Computed values

| Compound | Case | Theory | Remark | EB(O 1s) (adsorbate-free surface E_vac = 0, calibrated to one experimental line) [eV] | O 1s binding energy shift relative to the substrate peak [eV] |
|---|---|---|---|---|---|
| bare monoclinic HfO2(-111) | O atom (bonded to C and Al, and to Hf of the surface) of intact adsorbed AlMe2(OiPr), coverage 0.76 per nm² | HSE06 ΔSCF on r2SCAN+rVV10 geometries | its lab check passed, but had no case like this | 536.92 | 1.44 |
| SiO2(101) (α-cristobalite, single SiOH: 4.9 nm⁻²) | O atom (in C9H17N2O3Zr; bonded to H and O; donating an H bond to O) of the adsorbed product of the step O-Zr(C5H5)(NMe2)2* + O3 → O-Zr(C5H5)(NMe2)(NMeCH2-OOOH)* (earlier: ZrCp(NMe2)3 binds at O-H and loses NMe2 as HNMe2), at a coverage of 0.61/nm² | PBEsol ΔSCF on r2SCAN+rVV10 geometries | its lab check passed, but had no case like this; the product may have lower forms; less sure, as electrons probably drifted into a level that the hole pulls down | 539.00 | 1.06 |